DFT results

clean (111) surface of copper, reaction [C4H9S]* + Hf(OtBu)4 → OtBu* + [C4H9S]Hf(OtBu)3* (Hf(OtBu)4 = tetrakis(tert-butoxo)hafnium) at a full inhibitor layer of butanethiol (bound by BuSH → C4H9S* + ½ H2; 6.1 per nm²), less one molecule per cell,, 1.48 nm² periodic slab, gas held at 10 Pa / transition-state theory on rev-vdW-DF2//r2SCAN+rVV10 (remark: not checked against measurements; a higher saddle may lie on the way; a product has no bond to the surface, and might desorb; a surface atom is drawn up, over an unknown barrier; an inhibitor lifts off the surface, over an unknown barrier; an unconfirmed saddle; the product can fall back, so it assumes a further step that takes 1 s; the separated products may be too high; with estimated vibrations) / common logarithm of the net per-site reaction rate in s⁻¹ at 150 °C, competition from other reactions ignored -38.5 / common logarithm of the net per-site reaction rate in s⁻¹ at 250 °C, competition from other reactions ignored -34.7 / common logarithm of the net per-site reaction rate in s⁻¹ at 350 °C, competition from other reactions ignored -32.1
(101) surface of α-cristobalite SiO2 with 4.9 Q³ silanols/nm², band of the rock of CH3 bonded to N (mixed with the antisymmetric deformation of CH3 bonded to N; the highest in wavenumber of 3 such; 2 modes per cell) at the reacting site after the step O-H* + HfCp(NMe2)3 → O-Hf(C5H5)(NMe2)2* + HNMe2, 1.6 nm² surface cell / PBEsol (remark: such values missed their lab check in r2SCAN+rVV10; the product may have lower forms) / ω_harm (intensity-weighted mean) 1232 cm-1
TiN(111) with a full layer of O in place of the next N layer, with adsorbed TaCl5, 1.08 intact molecules per nm² / r2SCAN+rVV10 (remark: not checked against measurements; an idealized termination) / electronic adsorption energy ΔE_ads, exothermic negative -0.52 eV
conversion of H2O and Si(OH)3(OBF2) to BF2(OH) and Si(OH)4 in an aqueous medium, undissociated species, c = 1 mol/L, pure H2O as implicit solvent only / DLPNO-CCSD(T)/CBS//B3LYP-D4 plus ωB97M-V/SMD solvation (remark: checked against only a few measurements) / change in Gibbs energy on reaction at 25 °C -14.7 kJ mol⁻¹
wurtzite GaN alloyed with Mg and Zr at 4.17% and 4.17% of the cation sites, respectively, no applied stress, one quasirandom Ga44Mg2Zr2N48 supercell, lowest-energy route found for polarity inversion of 48 f.u., path unconstrained / r2SCAN (remark: not checked against measurements) / polarization switching barrier 107.9 meV per formula unit
monoclinic HfO2, F at the O position paired with H at an interstitial site, oxygen site having 3 hafnium neighbours, mean distance 2.08 Å, excess of spin-up over spin-down worth 0 μB at charge +2 and 1 μB at charge +1 / r2SCAN (remark: one charge is never the lowest (negative U); the pair isn't bound at some charges; the host also self-traps holes; such energies were too low in their lab check) / classical (Franck-Condon) emission energy for radiative hole capture at charge +1 3.71 eV
β-ZrF4(100), ligand transfer F* + Hhfac → hfac* + HF, which hands hfac to a top Zr atom (originally bonded to 6 F), 1.54 nm² cell / transition-state theory on HSE06-D3(BJ)//r2SCAN+rVV10 (remark: r2SCAN+rVV10 missed its lab check on barriers; the products lie above the transition state) / log10(k/s⁻¹) from the adsorbed state at 150 °C 6.2 / log10(k/s⁻¹) from the adsorbed state at 250 °C 7.4 / log10(k/s⁻¹) from the adsorbed state at 350 °C 8.3
gaseous WHF2⁻, triplet, anion of: difluorohydridotungsten / r2SCAN-D4//ωB97X-D3(BJ) (remark: the singlet is spin-contaminated, so the true gap may differ much; a ground state's spin is unsure) / singlet–triplet splitting ΔEST (singlet minus triplet, no ZPE) 0.05 eV